With PBEsol, we obtain for PbRuO3 [P21/m] a shear modulus (Hill average) of 37.87 GPa, a Young's modulus (Hill average) of 99.87 GPa, a Poisson's ratio (Hill average) of 0.319, a longitudinal speed of sound in a polycrystal of 3.962 km/s and a transverse speed of sound in a polycrystal of 2.045 km/s.
Calculations on Ni8Al [I4/mmm] with MACE-MPA-0 (machine-learned potential) yield a shear modulus (Hill average) of 82.23 GPa, a Young's modulus (Hill average) of 215.7 GPa, an elastic constant C11 of 333.7 GPa, an elastic constant C12 of 77.30 GPa, an elastic constant C13 of 160.8 GPa and an elastic constant C33 of 250.3 GPa.